According to hybrid DFT (HSE06), Al6N3PAs2 (space group P31m, #157) has a lowest optical phonon at the zone centre (negative if imaginary) of 128.2 cm⁻¹.
At the DFT (r2SCAN) level, VIrCo (space group P63/mmc, #194) (+0.75% biaxial strain in the (0001) plane) shows a lowest optical phonon at the zone centre (negative if imaginary) of 113.8 cm⁻¹.